Computed values

At the r²SCAN+rVV10 level, K7O2I2Cl (I4/mmm) shows a volume per atom of 30.4 A^3/atom. At the r²SCAN+rVV10 level, Pt2NiTe6 (C2/m) shows a volume per atom of 26.0 A^3/atom. At the r2SCAN level, Ga6TiZr (P4/mmm) shows a volume per atom of 16.3 A^3/atom. At the r2SCAN level, CaGaSi (I41md) shows a volume per atom of 21.1 A^3/atom. According to r2SCAN, Al5Mg (P1) has a volume per atom of 16.9 A^3/atom. At the r²SCAN+U level, V4O7F5 (C2) shows a volume per atom of 12.0 A^3/atom. At the r2SCAN level, WTl3O3F3 (R3) shows a volume per atom of 18.5 A^3/atom. According to r²SCAN+rVV10, GaBa2AsP (Pmmn) has a volume per atom of 30.2 A^3/atom. According to r²SCAN+rVV10, C7H15NO4 (P21) has a volume per atom of 7.4 A^3/atom. According to r2SCAN, Rh6LaP4 (P-6m2) has a volume per atom of 14.6 A^3/atom. According to r²SCAN+U, CaSc2VO6 (P1) has a volume per atom of 11.8 A^3/atom. At the r²SCAN+rVV10 level, CuLa2Te4 (P21) shows a volume per atom of 30.2 A^3/atom. At the r²SCAN+rVV10 level, MgCe2K2Se6 (C2/m) shows a volume per atom of 30.8 A^3/atom. According to r2SCAN, Zr3RhPt2In2Al (Amm2) has a volume per atom of 18.8 A^3/atom. At the r²SCAN+rVV10 level, PuZnCsCl6 (P312) shows a volume per atom of 33.5 A^3/atom. At the r²SCAN+U level, ZnTiMoP3O12 (R3c) shows a volume per atom of 12.5 A^3/atom.